DFT results

According to rev-vdW-DF2, Ta$_{6}$NbPdSe in P4/nmm has a density of 14.07 g/cm³, a ΔE vs. competing phases of 28 meV atom⁻¹ and a density of states at the Fermi energy of 0.78 per eV per atom.
At the r²SCAN level, SrPd$_{2}$As$_{2}$(103) in P4/nmm shows a surface energy γ of 0.8 J m-2.
According to r²SCAN, Zr$_{4}$AgHg$_{3}$ in I4/mmm (remark: the magnetic order is undecided) has a total magnetic moment per atom of 0.0 μB/atom.
According to r2SCAN+rVV10, Bi2Te3-type In$_{2}$Te$_{3}$ has a G of 17 GPa and a Young's modulus of 43 GPa.